With optB88-vdW, we obtain for monoclinic Br2 Nb6 Pd3 S16 (Cm, monoclinic) (short dopant–dopant distance) (remark: doubtful: it includes the strain energy of another functional's geometry) a defect–defect interaction energy (negative if attractive) of -0.263 eV. With PET-OMAD-S (machine-learned potential), we obtain for orthorhombic Ba₄CuPt₇ intermetallic (Cmm2, orthorhombic) (short dopant–dopant distance) a defect–defect interaction energy (negative if attractive) of 0.116 eV. Calculations on Ba7ZrCa4Au4 (Fmm2) (close pair) with PBEsol (remark: doubtful) yield a defect–defect interaction energy (negative if attractive) of -0.256 eV. Calculations on monoclinic Cd1 Ge4 Mg7 O16 (P2/m, monoclinic) (dopants on mutually distant sites) with r²SCAN yield a defect–defect interaction energy (negative if attractive) of 0.057 eV. Calculations on orthorhombic VAu₇Cu₈ intermetallic (Fmmm, orthorhombic) (short dopant–dopant distance) with HSE06 (remark: doubtful: it includes the strain energy of another functional's geometry) yield a defect–defect interaction energy (negative if attractive) of 1.566 eV. With r²SCAN, we obtain for Ag4Hg2Sn2S5ClSe2 (P1) (middle pair) (remark: doubtful) a defect–defect interaction energy (negative if attractive) of -0.810 eV. With EAM (force field), we obtain for monoclinic PdPt₉Al₆ intermetallic (Cm, monoclinic) (intermediate defect pair) a defect–defect interaction energy (negative if attractive) of -0.035 eV. Calculations on Sr9LaPd4In2 (P1) (middle pair) with vdW-DF-cx (remark: doubtful: it includes the strain energy of another functional's geometry) yield a defect–defect interaction energy (negative if attractive) of 0.034 eV. Calculations on Ba6Cu3Al2Ga19 (P1) (close pair) with MACE-MPA-0 (machine-learned potential) yield a defect–defect interaction energy (negative if attractive) of 0.132 eV. With HSE06, we obtain for monoclinic Mg₉La₁₆Y₂ intermetallic (Cm, monoclinic) (dopants on mutually distant sites) (remark: doubtful: it includes the strain energy of another functional's geometry) a defect–defect interaction energy (negative if attractive) of -0.043 eV. With HSE06, we obtain for Rh15Ir2Pt19 (Cm) (middle pair) (remark: doubtful: it includes the strain energy of another functional's geometry) a defect–defect interaction energy (negative if attractive) of 0.042 eV. Calculations on Ta4CdRh11 (Amm2) (close pair) with r²SCAN (remark: doubtful) yield a defect–defect interaction energy (negative if attractive) of -0.221 eV.